- BrHSZr, neutral Br vacancy in a sheet, 48-atom cell: r2SCAN+rVV10 (remark: doubtful) electron affinity (EA) 5.53 eV
- AsNSr2Zn (space group P21/m, no. 11), (010) surface, 6.0 Å film: DFT (PBEsol) electron affinity (EA) 2.90 eV
- CdClI (space group P21/m, no. 11), 2D sheet, 2 layers: PBEsol+D3 electron affinity (EA) 3.84 eV
- AgAuH6Rb2 (space group I4/mmm, no. 139), (100) surface, 5.8 Å film: HISS electron affinity (EA) 1.45 eV
- Be2CaN2 (space group I4/mcm, no. 140), (100) surface, 8.3 Å film: HSE06 hybrid DFT electron affinity (EA) 2.50 eV
- CuNbTe2 (space group P21/m, no. 11), (010) surface, 7.5 Å film: r2SCAN meta-GGA electron affinity (EA) 4.21 eV
- As2O3 (arsenic trioxide), 2D sheet: HLE17 electron affinity (EA) 3.12 eV
- O4SbSc (space group P21/c, no. 14), (001) surface, 7.9 Å film: HSE06 hybrid DFT electron affinity (EA) 4.00 eV
- ordered W0.5Mo0.5S0.5Se1.5 (space group P21/m, no. 11), 2D sheet, 4 layers: r2SCAN+D3(BJ)-ATM electron affinity (EA) 3.85 eV
- SnBr2 (tin(II) bromide) (space group P63/m, no. 176), (10-11) surface, 8.1 Å film: SG4 electron affinity (EA) 3.21 eV
- LiS2Sn (space group R-3m, no. 166), (10-10) surface, 8.7 Å film: r2SCAN+SOC electron affinity (EA) 4.44 eV
- GeMgO6Y2 (space group R-3, no. 148), (11-20) surface, 10.8 Å film: vdW-DF3-opt1 electron affinity (EA) 3.08 eV
- Hf2PtSe3Te3, 2D sheet: HISS+SOC electron affinity (EA) 4.32 eV
- ordered Hg0.5Zn0.5S, thin (110)-oriented layer, about 8 Å thick (on the ordered crystal's own axes), with Te for the outermost S: DFT-LDA electron affinity (EA) 3.99 eV
- BaNOY (space group Pca21, no. 29), (100) surface, 10.7 Å film: HISS electron affinity (EA) 1.14 eV
- ordered Sn0.5Ge0.5Se0.5Te0.5 (space group Cc, no. 9), (010) surface, 12.6 Å film: r2SCAN meta-GGA electron affinity (EA) 4.12 eV
- Ga2PAs, (010) film, about 14 Å thick ({11-20} on the underlying hexagonal axes): HSE06 hybrid DFT electron affinity (EA) 4.14 eV
- AsGePZn (space group Cc, no. 9), (010) surface, 3.9 Å film: WC electron affinity (EA) 4.40 eV
- AlSb (aluminum antimonide) (space group P42/mnm, no. 136), (100) surface, 11.2 Å film: DFT-LDA electron affinity (EA) 4.90 eV; vs experiment: AlSb (zincblende, F-43m): electron affinity 3.6 eV (300 K)
- Sb2Se3 (antimony selenide) (space group P21/m, no. 11), (010) surface, 4.0 Å film: DFT (PBEsol) electron affinity (EA) 3.77 eV; vs experiment: Sb2Se3 (Pnma): electron affinity 4.15 eV
- ScO2 (scandium dioxide) (space group C2/m, no. 12), (010) surface, 10.1 Å film: r2SCAN meta-GGA electron affinity (EA) 1.55 eV
- MgZn4S4Se (space group Imm2), (100) surface, 3.9 Å film: BEEF-vdW electron affinity (EA) 3.59 eV
- ordered AlAs0.5Sb0.5 (space group Pmc21, no. 26), (010) surface, 7.2 Å film: DFT-LDA electron affinity (EA) 4.25 eV
- MnS4Ti (space group P2/m, no. 10), 2D sheet, 2 layers: r2SCAN meta-GGA electron affinity (EA) 5.86 eV
- ordered BeSe0.5Te0.5 (space group I-42d, no. 122), (110) surface, 5.7 Å film: PBEsol+D3 electron affinity (EA) 4.36 eV
- CHf2N4 (space group P-3m1, no. 164), (10-11) surface, 14.2 Å film: HSE06 hybrid DFT electron affinity (EA) 2.51 eV
- Ag2BaGeS4 (space group I222, no. 23), (001) surface, 11.9 Å film: HSE06 hybrid DFT electron affinity (EA) 3.38 eV
- Mg2C3 (space group C2/m), (100) surface, 14.0 Å film: r2SCAN meta-GGA electron affinity (EA) 2.99 eV
- Ca3Cu2O5 (space group Immm, no. 71), (010) surface, 5.7 Å film: DFT (PBEsol) electron affinity (EA) 3.74 eV
- half-Heusler GeNiZr (space group F-43m, no. 216), (110) surface, 8.2 Å film: r2SCAN meta-GGA electron affinity (EA) 3.72 eV
- AcNaTe2 (space group R-3m, no. 166), (11-20) surface, 4.7 Å film: N12-SX electron affinity (EA) 2.07 eV
- BaBi2CaZn (space group Cmc21, no. 36), (100) surface, 7.1 Å film: DFT (PBEsol) electron affinity (EA) 3.31 eV